Simulation summary

Crystal  Symmetry  Case  Method  Remark  Equilibrium Ea for V-vacancy-assisted diffusion from the ground-state site, V-rich [eV]  Equilibrium Ea for V-vacancy-assisted diffusion from the ground-state site, N-rich [eV]
NV2  No. 162  Os solute, rich limits from the elemental reference phases or the onset of spontaneous vacancy formation, neglecting secondary compound phases  PBEsol on r2SCAN geometries  the same calculation in r2SCAN missed its lab check  5.58  3.90